amorphous phase of In-Ga-Zn-O with 2:3:1 cation stoichiometry, Zn atom (bonded to 4 O; 3.71 Å from the defect) at an O vacancy (charge 0; the missing O was bonded to 1 In and 2 Ga; nearest metals Ga at 1.6 Å, In at 1.7 Å, Ga at 2.8 Å, Ga at 3.2 Å and Ga at 3.6 Å) / DFT-r2SCAN (remark: not checked against measurements; a learned potential made the glass; includes a lasting rearrangement of the glass; with the core hole its sign may differ) / initial-state Zn 1s binding energy relative to the average for zinc in the defect-free film: -0.30 eV / initial-state contribution to the Zn 1s binding energy shift, referenced to the same atom with no defect present: -0.23 eV
h-BN (P6₃/mmc), H interstitial defect, total spin moment of 1 μB in the 0 charge state and 0 μB in the -1 charge state / r2SCAN + one-dimensional multiphonon theory with HSE06 coupling (remark: one charge is never the lowest (negative U); other routes probably dominate; such values missed their lab check badly, and real capture can be far faster) / hole-capture cross section of the -1 charge state at 300 K, direct multiphonon process: 8.6e-18 cm²
single Pb atom on freestanding 1H-WS₂ monolayer with two adjacent S vacancies in the top S layer, TS for passing through the sheet / r2SCAN+rVV10 / height above the mid-plane of the sheet: -1.47 Å / Bader charge on the Pb atom: 0.72 e / atomic moment of lead by Hirshfeld analysis: 0.00 μB / net spin moment: 0.0 μB / d_min(Pb–S): 2.37 Å / d_min(Pb–W): 2.61 Å
macedonite (PbTiO₃), Rh at the Pb position / DD-RSH-CAM (remark: less sure for a partly filled d or f shell; a charge may not be stable) / (+/2+) defect level above the top of the valence band: 0.01 eV / (+/2+) defect level below the bottom of the conduction band: 3.85 eV
o-HfO₂ (Pca2₁), O vacancy next to Sr at the Hf position, charge +1, spin 1/2, on the O site with 3 Hf at a mean 2.10 Å, about C1 symmetry, nucleus: Sr with 7 O at 2.30 to 2.72 Å, part of the defect, 2.67 Å from the atom with the most spin / DFT-HSE06 (remark: this charge is never the stable one; the electron may be partly the host's own; the isotropic part lacks core polarization) / strontium-87 Fermi-contact hyperfine coupling: -1.64 MHz / b(⁸⁷Sr) (hyperfine convention A∥ = a + 2b): -1.63 MHz
gaseous Mg(OH)(hfac), name: (hexafluoroacetylacetonato)(hydroxo)magnesium / ωB97M-V//ωB97X-D3(BJ) (remark: not checked against measurements) / vertical IE: 10.28 eV / adiabatic ionisation energy: 9.82 eV / vertical electron affinity EA_v: 1.39 eV / adiabatic electron affinity: 1.96 eV / E(neutral) − E(anion) at the anion's equilibrium geometry: 2.42 eV
amorphous In-Ga oxide (In:Ga = 1:2), Ga atom (bonded to 5 O at 1.85 to 2.04 Å), defect-free, quenched sample 7 / DFT-r2SCAN (remark: such values missed their lab check; a learned potential made the glass) / ⁷¹Ga quadrupole coupling constant (C_Q): -10.7 MHz / asymmetry parameter η of the electric field gradient tensor: 0.54
the reaction CH3CH(CH3)OH* → CH3CH(CH3)O* + H* on Mo(110) precovered with 10.7 CO per nm², 1.12 nm² cell / r2SCAN+rVV10//rev-vdW-DF2 (remark: the same calculation in rev-vdW-DF2 missed its lab check on clean surfaces' barriers) / reaction barrier measured from the adsorbed reactant: 0.65 eV / ETS relative to the gas-phase reactant: 0.39 eV
surface step NH₂* + O* → NH* + OH* on the Hf/N-terminated (100) face of HfN / harmonic transition-state theory on r2SCAN+rVV10//rev-vdW-DF2 (remark: the same calculation in rev-vdW-DF2 missed its lab check on barriers) / 200 °C forward rate constant per site at unit coverages, log10(k/s⁻¹): 9.1 / 300 °C forward rate constant per site at unit coverages, log10(k/s⁻¹): 9.8 / 400 °C forward rate constant per site at unit coverages, log10(k/s⁻¹): 10.3 / 300 °C reverse rate constant per site at unit coverages, log10(k/s⁻¹): 11.7
TiAlN2 (I41/amd), interstitial Cd, an ordered alloy / optB86b-vdW on r2SCAN geometries (remark: not checked against measurements; a lower, disordered structure isn't counted; it pushes an atom of Ti off its site) / dissolution energy of Cd, referenced to bulk Cd: 12.02 eV
4H-SiC, Ni interstitial defect, 4H, defect charge +1, N_unpaired = 1 / DFT-HSE06 (remark: rough, as its electronic state depends on the k-points) / minimum nickel–carbon separation r_min: 1.91 Å / bond-stretching force constant k between Ni and its nearest C neighbor: 10.1 eV/Å² / nickel–carbon separation for the 2nd to 3rd closest neighbouring carbon atoms: 1.93 Å / radial force constant kr between Ni and each of the 2nd to 3rd closest neighbouring C atoms: 11.3 eV/Å² / 4th shortest Ni–C interatomic distance: 2.05 Å / Ni–C stretching force constant for the 4th nearest C atom: 6.6 eV/Å²
joint attack of H₃PO₄ and H₃O⁺ in water that cleaves the Si–O bond of Si(OH)₃-OGe(OH)₃ (a molecular model of SiGe oxide), associative mechanism, 3 additional explicit waters, preformed etchant complex at 1 mol/L / ωB97M-V/SMD//B3LYP-D4 (remark: this method missed its lab check; the change with temperature is unreliable) / Gibbs free energy of activation ΔG‡ at 80 °C for the greatest climb from the reactants or any previously reached minimum: 74.7 kJ mol⁻¹ / log10(k_Eyring/s⁻¹) per bond at 80 °C with 1 mol/L pre-associated etchant: 1.8 / Gibbs free energy of activation ΔG‡ at 160 °C for the greatest climb from the reactants or any previously reached minimum: 94.3 kJ mol⁻¹ / log10(k_Eyring/s⁻¹) per bond at 160 °C with 1 mol/L pre-associated etchant: 1.6
HfO₂ (amorphous) on WSe₂ (monolayer), W atom (bonded to 5 Se at 2.48 to 2.53 Å and 1 W at 3.14 Å; 2.6 Å from the defect's centre; 3.1 Å into the monolayer WSe2 from the other interface) at a Se vacancy (charge -2; 1.6 Å into the monolayer WSe2 from the interface) in a stack / r2SCAN ΔSCF on HSE06+D3(BJ) geometries (remark: atoms' shifts narrowly missed their lab check; one small model of the interface) / W 4f core-level shift relative to the same atom in the defect-free structure: -1.29 eV
pristine Al(111), band of the Ru-C stretch of CH2 bonded to C and Ru (mixed with the skeletal bend at C bonded to O and Ru; skeletal bend at Ru bonded to three Al and six C; the higher in wavenumber of 2 such; one mode per cell) at the reacting site after the step Ru(dmbd)(CO)3 → Ru(dmbd)(CO)2* + CO* (dmbd = 2,3-dimethylbutadiene), 1.1 nm² supercell / r2SCAN+rVV10 (remark: not checked against measurements; the product may have lower forms) / infrared intensity I⊥ (per cell, field perpendicular to the surface plane): 1.2 km/mol
TaN (P-62m), vacancy-mediated Ti diffusion, Ta sublattice, paired with V_Ta, rich limits at the elemental references or the onset of spontaneous vacancy formation, other compounds not considered / optB86b-vdW on r2SCAN geometries (remark: the same calculation in r2SCAN missed its lab check; may not be converged with the cell's size; diffusion in real samples may be far faster) / Q with thermal equilibrium vacancies (Ta-rich limit): 6.81 eV / Q with thermal equilibrium vacancies (N-rich limit): 4.13 eV
NiSi₂ (Fm-3m), Ca at the Ni position, chemical-potential range limited by precipitation of the pure elements or by vacancies forming spontaneously, without other compounds as competing phases / RPBE on r2SCAN geometries (remark: not checked against measurements) / solution energy of Ca under Ni-rich conditions, relative to bulk Ca: 5.15 eV / solution energy of Ca under Si-rich conditions, relative to bulk Ca: 4.21 eV
interstitial H in amorphous In-Zn oxide (In:Zn = 2:1), Fermi level at the conduction band minimum, against ½H2 / HSE06 (relaxed in HSE06) (remark: a learned potential made the glass; the activation energy is too high, to judge by measurements) / spread (σ) between samples of the lowest formation energy plus long-range migration barrier, charge +1: 0.10 eV
SnF₄(001), reaction Sn(C2H5)* + F* + C2H6(g) → Sn(C2H5)2* + HF(g) at a top Sn atom (originally bonded to 6 F), surface unit cell of 1.65 nm² / ωB97M-V//r2SCAN+rVV10 (remark: not checked against measurements; a state may be metastable) / ΔE_uptake of the ligand: 1.86 eV
amorphous phase of In-Ga-Zn-O with 3:1:1 cation stoichiometry, In atom (bonded to 4 O; to 5 O without the defect; 2.28 Å from the defect) at an O vacancy (charge 0; the missing O was bonded to 2 In and 2 Zn; nearest metals Zn at 1.5 Å, In at 1.9 Å, In at 2.3 Å, Zn at 2.3 Å and Zn at 3.5 Å) / HSE06 on r2SCAN geometries (remark: such values missed their lab check, which had only other elements; a learned potential made the glass; it may ionize in a larger cell) / nuclear quadrupole interaction constant C_Q(¹¹⁵In): -282 MHz
polar orthorhombic (Pca21) Hf0.5Zr0.5O2 with Si on 3.12% of the cation sites and Ce on 3.12% of the cation sites, stress-free, one quasi-random Hf15Zr15SiCeO64 cell, uniform polarization reversal with the polar and spacer layers swapping roles / DFT-r2SCAN (remark: not checked against measurements; another path to the same state is lower) / energy barrier for polarization reversal: 56.2 meV per formula unit
Pd₂Al₃ (P-3m1), unsupported nanowire of diameter 0.44 nm with its axis along [0001], made, 5 atoms/cell, cell formula Al₃Pd₂, 300 K, I ∥ wire axis / DFT-r2SCAN (remark: not checked against measurements; very sensitive to the Fermi level) / Sharvin conductance at a Fermi-level offset of -0.2 eV: 1.61 G₀ / Sharvin conductance at a Fermi-level offset of -0.1 eV: 1.04 G₀ / Sharvin conductance at a Fermi-level offset of +0.1 eV: 1.86 G₀ / Sharvin conductance at a Fermi-level offset of +0.2 eV: 1.84 G₀
orthorhombic (Pca2_1) Hf₀.₅Zr₀.₅O₂(001) ferroelectric capacitor with Ag(111) electrodes at zero bias, 8 cation planes thick, ordered alloy, fcc Ag strained to fit the film, abrupt single-domain model, polarization counted from cubic fluorite, polarized from bottom to top, with one O moved from the film's outermost layer into the electrode at the top interface, one per 79 Å², neutral cell / r2SCAN+rVV10 (remark: this method missed its lab check; includes a change in the film far from the defect) / E(O moved into electrode) − E(O on its original site): 4.42 eV
β-Si₃N₄ (0001) surface without adsorbates, B atom (bonded to 4 H and B; 1.8 Å above the adsorbate-free surface's top heavy atom) of intact adsorbed B2H6, adsorbed at an areal density of 0.67/nm² / PBEsol ΔSCF on r2SCAN+rVV10 geometries (remark: not checked against measurements; the surface is metastable, as it has a lower form; at best metastable, as a reacted form is lower) / B 1s binding energy shift relative to B bonded to 4 H and B in gas-phase B₂H₆: -0.05 eV
homogeneous gas-phase protolytic reaction between TiI₄ and HBr producing TiBrI₃ and HI / CCSD(T)//ωB97X-D3(BJ) (remark: the same calculation in ωB97M-V missed its lab check on transition metals' reaction enthalpies) / 298 K reaction enthalpy: -6.3 kJ mol⁻¹
non-crystalline In-Ga oxide of metal composition In:Ga = 2:1, random atom, pristine structure / r2SCAN ΔSCF (remark: not checked against measurements; a learned potential made the glass) / avg. ΔBE(In 3d) (16 sites, vs. mean In BE of the defect-free film): -0.07 eV / XPS binding-energy shift of In 3d from the indium average in the defect-free film (lowest value among 16 sites): -0.43 eV / ΔBE(In 3d) relative to the In mean in the defect-free film (max of 16 sites): 0.59 eV / 1-standard-deviation spread of the In 3d XPS chemical shift over 16 sites: 0.28 eV / mean In 3d core-level binding-energy shift over the 7 sites bonded to 5 O (relative to the In mean in the defect-free film): 0.12 eV / mean In 3d core-level binding-energy shift over the 9 sites bonded to 6 O (relative to the In mean in the defect-free film): -0.22 eV
Q³ α-cristobalite SiO₂(101) surface (4.9 SiOH nm⁻²), band of the O-H stretch of weakly hydrogen-bonded OH bonded to Si (the lower in wavenumber of 2 such; 2 modes per cell) at the reacting site before the step O-H* + SiMe3(NC4H8) → O-SiMe2(NC4H8)* + CH4, 1.6 nm² supercell / rev-vdW-DF2 / average bond length for the stretching mode: 0.981 Å
beta-Ga₂O₃, O vacancy next to Al at the Ga position, 3 Ga around the O site (mean 1.91 Å) and 6 O around the Ga site (mean 2.00 Å), M = 0 μ_B for charge +2, 1 μ_B for charge +1, charge +2 in its metastable form / r2SCAN + one-dimensional multiphonon theory with HSE06 coupling (remark: one charge is never the lowest (negative U); the pair isn't bound at some charges; one vibration describes it poorly; the host also self-traps holes; the repulsion is overstated; such values missed their lab check badly, and real capture can be far faster) / hole-capture cross section of the +1 charge state at 300 K, direct multiphonon process: 1.5e-22 cm²
non-crystalline Ga-Zn oxide of metal composition Ga:Zn = 2:1, Ga atom (bonded to 4 O; 2.02 Å from the defect) at an O vacancy (charge +2; the missing O was bonded to 3 Ga; nearest metals Ga at 2.0 Å, Ga at 2.5 Å, Ga at 3.1 Å, Ga at 3.5 Å and Ga at 3.5 Å) / DFT-r2SCAN (remark: not checked against measurements; a learned potential made the glass; without the cell's charged background, about 0.2 eV higher per unit of positive charge; with the core hole its sign may differ) / initial-state Ga 1s binding energy relative to the average for gallium in the defect-free film: 0.36 eV / initial-state contribution to the Ga 1s binding energy shift, referenced to the same atom with no defect present: 0.24 eV
WS₂, struck S lattice atom, 2H polytype, coordinated by 3 W, 150-atom supercell, T = 0 K, r2SCAN+rVV10 lattice parameters, recoil direction about 3° from [000-1] and 128° from the direction to a bonded neighbor, impact parameter 0.2 Å with the W atom 4.7 Å ahead, single trajectory at a recoil energy of 9.09 eV / r2SCAN molecular dynamics / recoil atom displacement after 445.59 fs: 1.99 Å / recoil atom displacement after 663.22 fs: 1.97 Å
Ta₂C (P-3m1), vacancy-mediated Nb diffusion, on the Ta sublattice, in a pair with one Ta vacancy / PBEsol on r2SCAN geometries (remark: the same calculation in r2SCAN missed its lab check) / Ea for diffusion at constant cv: 3.10 eV
O vacancy with 2 Y substituting for 2 adjacent Hf near the monoclinic HfO₂(001)/amorphous SiO₂ interface, 0.2 Å from interface 1, on the monoclinic HfO₂ side / HISS (remark: one site in one model; the defect moves or rebonds away from this site; a hybrid's energy for a metal is a doubtful reference; not checked against measurements) / passivation reaction energy (negative if exothermic) exchanging atoms with hcp Y and hcp Hf (Fermi level at mid-gap of monoclinic HfO2): 1.15 eV
non-crystalline Ga-Zn oxide of metal composition Ga:Zn = 1:2, Zn atom (bonded to 4 O; 2.37 Å from the defect) at an O vacancy (charge 0; the missing O was bonded to 1 Ga and 3 Zn; nearest metals Ga at 1.4 Å, Zn at 2.0 Å, Zn at 2.4 Å, Zn at 2.5 Å and Ga at 3.4 Å) / DFT-r2SCAN (remark: not checked against measurements; a learned potential made the glass; includes a lasting rearrangement of the glass; with the core hole its sign may differ) / initial-state Zn 1s binding energy relative to the average for zinc in the defect-free film: -0.21 eV / initial-state contribution to the Zn 1s binding energy shift, referenced to the same atom with no defect present: -0.92 eV